Computed values

At the r2SCAN+SOC level, HfNb2Ga2 (P4/mbm) shows an electronic DOS in a window of about ±0.2 eV centered on the Fermi energy of 0.609 states/eV per atom. At the DFT (PBEsol) level, a (010) slab of V-Mo compound VMo$_{2}$ (about 11 Å thick ({110} on the underlying cubic axes), with Cr for the outermost V) shows a work function of 4.61 eV. At the hybrid DFT (HSE06) level, palladium substituting for arsenic (Pd$_{As}$) in Cu$_{3}$AsSe$_{4}$ (I-42m) (1 in 4) shows an electronic DOS in a window of about ±0.4 eV centered on the Fermi energy of 0.186 states/eV per atom. At the rev-vdW-DF2 level, a sheet of Ti2Te2P (R-3m) (3 layers) shows an electronic DOS in a window of about ±0.2 eV centered on the Fermi energy of 0.471 states/eV per atom. At the DFT (LDA) level, Au substituting for Ni in NiCuGa4 (Fmmm) (1 in 4) shows an electronic DOS in a window of about ±0.4 eV centered on the Fermi energy of 0.402 states/eV per atom. According to DFT (r2SCAN), a neutral iridium monovacancy (V$_{Ir}$) in Y-Ir-Ni-Al compound Y$_{3}$Ir$_{2}$NiAl$_{3}$ (P31m) (27-atom cell) has an average outward relaxation of the first-neighbor shell around the defect of 0.037 Å and a maximum change in position of a host atom of 0.129 Å. At the DFT (r2SCAN) level, the (100) surface of Ba-Sr-Ca compound BaSr$_{8}$Ca$_{4}$ (I4/m) (14.8 Å film) shows a specific surface energy of 0.46 J m⁻². According to r2SCAN+SOC, antimony substituting for tin (Sb$_{Sn}$) (site 3 of 3) in tin silicide (SnSi$_{3}$) (Pm) (1 in 6) has an electronic DOS in a window of about ±0.4 eV centered on the Fermi energy of 0.195 states/eV per atom. According to hybrid DFT (HSE06), TiRb$_{2}$Br$_{4}$I$_{2}$ (C2/m) has a calculated E$_{gap}$ of 2.33 eV. According to HISS, a neutral Cu-on-Ni antisite in NiCu5 (Amm2) (36-atom cell) has an electronic DOS in a window of about ±0.4 eV centered on the Fermi energy of 0.239 states/eV per atom. At the HISS level, the (100) surface of Be4B (P4/nmm) (10.0 Å film) shows a work function of 4.88 eV. At the DFT (r2SCAN) level, scandium substituting for calcium (Sc$_{Ca}$) in CaB$_{2}$S$_{4}$ (Cccm) (1 in 6) shows a net spin magnetisation per cell of 0.999 μ_B and a maximum local spin moment of 0.642 μ_B. According to DFT (PBEsol), neutral lithium in an interstitial position (Li$_{i}$) in CoSrO$_{2}$Br (Cmcm) (30-atom cell) has an electronic DOS in a window of about ±0.4 eV centered on the Fermi energy of 0.450 states/eV per atom, a spin polarization near E$_{F}$ of -98.23 %, a net spin magnetisation per cell of 11 μ_B and a maximum local spin moment of 1.467 μ_B. At the HSE12 level, platinum substituting for iridium (Pt$_{Ir}$) in Ba-Ir-Rh-Ga compound BaIr$_{2}$RhGa$_{4}$ (R-3m) (1 in 8) shows an electronic DOS in a window of about ±0.4 eV centered on the Fermi energy of 0.289 states/eV per atom. At the DFT (r2SCAN) level, the (101) surface of MoCuAl4 (P4/mmm) (16.9 Å film) shows a specific surface energy of 1.42 J m⁻². At the HSEsol level, cobalt substituting for ruthenium (Co$_{Ru}$) in WC-type ruthenium monoboride (1 in 18) shows an electronic DOS in a window of about ±0.4 eV centered on the Fermi energy of 0.225 states/eV per atom. At the r2SCAN+rVV10 level, molybdenum substituting for tantalum (Mo$_{Ta}$) in tantalum cobalt silicide (TaCoSi) (F-43m) (1 in 8) (remark: doubtful: the moment doesn't fit the electron count, so bands are partly filled on this k-mesh) shows a net spin magnetisation per cell of 0.532 μ_B and a maximum local spin moment of 0.075 μ_B. At the hybrid DFT (HSE06) level, a (010) film of Cs2Se (about 10 Å thick, with K for the outermost Cs) shows a calculated E$_{g}$ (direct) of 2.744 eV. According to DFT (r2SCAN), neutral nitrogen in an interstitial position (N$_{i}$) in Ta-Mo compound Ta$_{8}$Mo (I4/mmm) (27-atom cell, from the pure elements) (remark: doubtful) has a defect formation energy of -2.83 eV. At the SOGGA level, the Mg-Au-Sn compound Mg$_{2}$Au$_{4}$Sn (C2/m) shows an electronic DOS in a window of about ±0.4 eV centered on the Fermi energy of 0.305 states/eV per atom. At the hybrid DFT (HSE06) level, nickel titanium (P4/nmm) shows an electronic DOS in a window of about ±0.4 eV centered on the Fermi energy of 0.749 states/eV per atom. At the hybrid DFT (HSE06) level, In8Al15GeAs20Sb4 (P3m1) (remark: doubtful) shows a maximum local spin moment of 0.082 μ_B. According to DFT (r2SCAN), the (110) surface of calcium zinc phosphide (CaZnP) (C2/m) (14.9 Å film) has a nearest-neighbor distance averaged over all atoms of 2.576 Å, a slab thickness d between the centres of the outermost atoms of 13.90 Å and a smallest interatomic separation of 2.336 Å. According to PBEsol+DMFT, a two-dimensional structure of TiS$_{2}$I$_{2}$ (C2/m) (2 layers) has a maximum long-time d-shell magnetic moment in the paramagnetic phase of 0.000 μ_B and a largest instantaneous d-shell moment m$_{inst}$ of 1.452 μ_B. At the PET-OMat-S (machine-learned potential) level, rhodium substituting for copper (Rh$_{Cu}$) in cubic cuprous nitride (1 in 24) shows a substitutional energy of 0.97 eV. According to DFT (LDA), the (100) surface of ScAlGe (C2/m) (8.2 Å film) (remark: doubtful: it includes the strain energy of another functional's geometry) has a specific surface energy of 1.17 J m⁻². At the optB88-vdW level, ZrReSe4 (P-1) shows an electronic DOS in a window of about ±0.4 eV centered on the Fermi energy of 0.485 states/eV per atom. According to TM, the (010) surface of KAu3Sn3 (Pmmn) (11.5 Å film) has a work function of 4.02 eV. According to DFT (r2SCAN), a (11-20) slab of tantalum niobium carbide (Ta$_{2}$Nb$_{2}$C$_{3}$) (about 8 Å thick (on the ordered crystal's own axes), with V for the outermost Ta) (remark: doubtful) has a work function of 3.76 eV. According to HSEsol, the (11-20) surface of CsICl6 (R-3m) (20.0 Å film) has a calculated E$_{g}$ (direct) of 3.084 eV. At the hybrid DFT (HSE06) level, the (110) surface of Ta-Rh-Co-Zn compound TaRhCoZn (F-43m) (6.4 Å film) (remark: doubtful) shows a work function of 4.62 eV. According to r2SCAN+rVV10, MoNbS$_{2}$Se$_{2}$ (P-1) has an electronic DOS in a window of about ±0.4 eV centered on the Fermi energy of 0.516 states/eV per atom.